{"formula": "HfSn2S3Se3", "sg": "R3", "case": "sheet, 2 layers", "xc": "HSEsol", "remark": "doubtful", "E_vac − E_CBM [eV]": 5.5}
{"formula": "rock-salt magnesium selenide", "sg": "Fm-3m", "xc": "MS-B86bl", "cell volume per atom [Å3/atom]": 21}
{"formula": "Hf5Se6Te4", "case": "Bi substituting for Te (site 3 of 4) in a sheet, 1 in 8", "xc": "LDA", "vacuum work function [eV]": 5.2}
{"formula": "orthorhombic ZnSnPAs", "sg": "I212121", "case": "Pb replacing Sn (Pb_Sn), dopant: Pb, 25%", "xc": "HSE06", "calculated largest gap near E_F [eV]": 0.717, "calculated occupied-unoccupied gap [eV]": 0.717}
{"formula": "Li2TlCl3 (lithium thallium chloride)", "case": "(010) slab, thickness: approx. 8 Å, indexing: ordered cell, substitution: Cs for outermost Tl", "xc": "PBEsol", "average nearest-neighbor distance [angstrom]": 2.507, "height difference Δz between the highest and lowest atoms [angstrom]": 5.488, "shortest interatomic distance between a substituted site and the remainder of the film [angstrom]": 3.388}
{"formula": "HfSn2S2Se4", "sg": "C2/m", "case": "sheet, 2 layers", "xc": "HISS+SOC", "calculated E_g [eV]": 1.3}
{"formula": "tetragonal CaAu2GaGe (calcium gold gallium germanide)", "sg": "P4/nmm", "xc": "WC", "calculated E_g [eV]": 0.0}
{"formula": "tetragonal ditantalum silicide (Ta2Si)", "sg": "I4/mcm", "case": "Be replacing Si (Be_Si), substitution level 1/8", "xc": "HSE06", "substitutional energy [eV]": 0.6}
{"formula": "Mg3Pd2In", "sg": "P4/mmm", "xc": "MACE-MPA-0 (machine-learned potential)", "c44 [GPa]": 35.27, "Poisson's ratio from the Hill-averaged bulk and shear moduli": 0.319, "polycrystalline longitudinal sound velocity [km/s]": 3.880, "speed of sound (shear waves, polycrystal) [km/s]": 2.002, "θ_D^el [K]": 252.9}
{"formula": "LiNbO3-type ZnGeO3", "sg": "R3c", "case": "Si substituting for Zn, 1 in 8", "xc": "r2SCAN", "lattice parameter a [angstrom]": 4.983, "c [angstrom]": 13.73, "mean distance between the dopant and its 3 nearest neighbours [angstrom]": 1.801, "volumetric strain based on volume per atom [%]": 3.813}
{"formula": "SrSeO3", "sg": "Pnma", "case": "(100) surface, 18.7 Å film", "xc": "TM", "remark": "doubtful: it includes the strain energy of another functional's geometry", "surface formation energy [J/m2]": 0.4}
{"formula": "tetragonal intermetallic CoAl4", "sg": "I4/mmm", "case": "Ga replacing Al (Ga_Al) (12-fold site), substitution level 1/36", "xc": "LDA", "average DOS within approximately ±0.4 eV of the Fermi level [states/eV per atom]": 0.445}